Formula & Symmetry & Case & Functional & Remark & Result \\
\hline
orthorhombic Ga₆Ni₅Mn & Immm & -1% (001) biaxial strain & DFT (PBEsol) & not the ground state & mean atomic volume 12 A^3/atom \\
orthorhombic AlCuAgNi & Pmmm & - & DFT-LDA & - & DOS within ~0.2 eV of EF 0.431 states/eV per atom; mean magnitude of the group velocity on the Fermi surface 5.875 10⁵ m/s \\